Computed values

| Formula | Symmetry | Functional | Remark | Mixing energy relative to NbSn2S6 and NbSn2Se6 in the C2/m structure [meV atom⁻¹] |
|---|---|---|---|---|
| NbSn2Se2S4 | C2/m | r²SCAN-L | doubtful: it includes the strain energy of another functional's geometry | 9.372 |